First-principles data

B3N2P (Imm2), (100) in-plane biaxial strain of -1.5%, no out-of-plane cell relaxation by GFN1-xTB (tight binding) → E_strain 8.425 meV/atom, mean in-plane normal stress in the tension-positive convention -11.92 GPa
Zr3S2Se4 (P-3m1), +2% biaxial strain in the (0001) plane, other dimensions held by r²SCAN+D3(BJ) → E_strain 8.982 meV/atom, mean in-plane normal stress in the tension-positive convention 2.809 GPa
InBiNa2S4 (P2/m) by HSE06 → theoretical electronic band gap 1.9 eV
CdGe2Sn3Se6 (C2/m) by PBEsol → V/N 24 Å³ per atom
SnMg (Pm-3m), with the lattice vectors of InSn by HSE03 (remark: doubtful) → mean Fermi speed 13.68 10⁵ m/s
L10 NiFe (P4/mmm) by HSE06 (remark: doubtful: it relaxed to a cell whose proportions differ from the given one's by over 8%) → lowest zone-centre optic mode frequency (negative when imaginary) 219.0 1/cm
Nb5CN4 (P-6m2) by TM (remark: doubtful: it includes the strain energy of another functional's geometry) → ΔHf -1.1 eV atom⁻¹
Ti2Hf2CN3 (P-3m1) by PBEsol → lowest zone-centre optic mode frequency (negative when imaginary) 113.3 1/cm, basal-plane resistivity due to electron-phonon scattering at 300 K 36.23 uOhm cm, ρc (phonon-limited, 300 K) 13.49 uOhm cm, electron-phonon mass enhancement parameter λ 0.438, electron mean free path (EMFP) at 300 K 6.349 nm
AuTa2 (I4/mcm) by HSE06 → theoretical electronic band gap 0.0 eV
GaZnTaSi (I-4m2) by PBEsol → V/N 15 Å³ per atom
MgAs2O6 (P-31m), uniaxial [11-20] strain of -2.4% by AM05 → E_strain 5.820 meV/atom, uniaxial tensile stress (negative in compression) -7.226 GPa
VZr3Hf2N6 (P-62m) by LDA → ΔHf -2.0 eV atom⁻¹
WLiRbO4 (I-4) by r2SCAN (remark: doubtful) → hole conductivity effective mass (directional harmonic mean) 4.558 m0
GaBNSb (P3m1), +2.4% biaxial strain parallel to (0001) by r2SCAN → basal-plane resistivity due to electron-phonon scattering at 300 K 41.99 uOhm cm, ρc (phonon-limited, 300 K) 99.86 uOhm cm, electron-phonon mass enhancement parameter λ 0.355, electron mean free path (EMFP) at 300 K 9.210 nm
Pt2WMg (P4/mmm) by LDA → theoretical electronic band gap 0.0 eV
TiNaRb2OF5 (I4mm) by PBEsol → ΔHf -3.1 eV atom⁻¹